First-principles data

DFT (PBEsol) run on Nb₂VAu₂ [I4/mmm] finished: formation energy = -0.1 eV/atom
rev-vdW-DF2 run on YLuBiO₂ [I4mm] (remark: doubtful: it includes the strain energy of another functional's geometry) finished: formation energy = -2.8 eV/atom
DFT (r2SCAN) run on Ca₂YS₃ [P3̄m1] finished: volume = 22 Å³/atom
DFT (PBEsol) run on rock-salt MgSe [Fm-3m], +2.4% uniaxial strain along [001] finished: energy relative to the unstrained cell = 3.676 meV/atom, uniaxial stress, positive in tension = 2.376 GPa